Calculated properties

Formula  Symmetry  Functional  Bulk resistivity times mean free path along the axis where the product is largest [×10⁻¹⁶ Ω m²]
Y2NbPt4Ge3  P-4m2  r2SCAN  39.0
PtScGe  P63mc  r2SCAN  13.8